(010)-oriented wurtzite-derived MgGeN$_2$ surface, 16.6 Å film / PBE0@PBE / ionisation energy: 6.78 eV
(11-20)-oriented In$_2$SbBi surface in R3m, No. 160, 4.8 Å film / HSE06 / ionisation energy: 4.94 eV
Ge3Si in P63mc, (10-10) surface, 6.9 Å film, hydrogen-capped / HSE06 / ionisation energy: 5.00 eV
CoZn$_3$Br$_8$, two-dimensional crystal / r2SCAN / ionisation energy: 6.97 eV
Ga2AlP3 in P3m1, (11-20) surface, 3.9 Å film / PBE / ionisation energy: 5.74 eV
(100)-oriented Cd$_2$SnF$_6$ surface in I4/mmm, No. 139, 4.0 Å film / PBE / ionisation energy: 5.98 eV
MgZnO2 in R3m, (11-20) surface, 9.8 Å film / PBE / ionisation energy: 5.54 eV
(11-20)-oriented CuPt-ordered Al$_{0.5}$Ga$_{0.5}$As surface in R3m, No. 160, 6.0 Å film / r2SCAN / ionisation energy: 5.44 eV
(010)-oriented TiSc$_2$SiO$_7$ surface in Cm, No. 8, 8.6 Å film / WC / ionisation energy: 6.37 eV
(110)-oriented TiCs$_2$Cl$_4$Br$_2$ surface in Imm2, No. 44, 6.0 Å film / PBE / ionisation energy: 6.32 eV
(10-10)-oriented ordered Cd$_{0.5}$Mg$_{0.5}$O surface in R-3m, No. 166, 5.4 Å film / PBE / ionisation energy: 4.33 eV
ZnSiAsSb, (11-20) slab, about 8 Å thick (on the ordered crystal's own axes), with Bi for the outermost As / PBEsol / ionisation energy: 4.43 eV